{"formula": "Zn(0001) on TiO2(101) (anatase structure)", "xc": "r2SCAN+rVV10 with HSE06 band edges", "φBn [eV]": 0.122}
{"formula": "monoclinic HfSe3(001) on cubic InSb(110)", "xc": "r2SCAN+rVV10 with HSE06 band edges", "valence band offset (HfSe3 relative to InSb) [eV]": -0.0729, "conduction band offset (HfSe3 relative to InSb) [eV]": 0.665}
{"formula": "Fd-3m Ag2MoO4(110) on Fd-3m Si(110)", "xc": "r2SCAN+rVV10", "work of separation per unit area [J/m²]": 2.07, "shortest film–substrate distance [Å]": 1.68, "interface dipole [eV]": 0.513}
{"formula": "Pca21 CoAsS(010) on F-43m AlP(100)", "xc": "r2SCAN+rVV10 with HSE06 band edges", "valence band offset (CoAsS relative to AlP) [eV]": 0.199, "conduction band offset (CoAsS relative to AlP) [eV]": -0.281}
{"formula": "cubic ScPt3(110) deposited on cubic CoAl2O4(110), fit 2", "xc": "r2SCAN+rVV10 with HSE06 band edges", "remark": "this method failed a lab check: a barrier's change between two metals on one substrate", "φBn [eV]": 2.93, "φBp [eV]": 2.16}
{"formula": "tetragonal Ta2Se(001) covered by hexagonal MgB2(10-11)", "xc": "r2SCAN+rVV10", "work of separation per unit area [J/m²]": 0.687, "shortest film–substrate distance [Å]": 2.35, "Φ(MgB2) − Φ(Ta2Se) [eV]": -0.185}
{"formula": "ZnO/CdZnO (Cd content 12.5%) heterojunction grown on ZnO(10−10)", "xc": "HSE06 + SOC", "remark": "this method failed a lab check: barrier for holes", "valence band offset (ZnO relative to Cd0.125Zn0.875O) [eV]": -0.0482}
{"formula": "hexagonal Ho(10-10) deposited on cubic FeS2(100)", "xc": "r2SCAN+rVV10 with HSE06 band edges", "remark": "this method failed a lab check: a barrier's change between two metals on one substrate; 4f levels left out", "φBn [eV]": 0.534, "φBp [eV]": 1.70}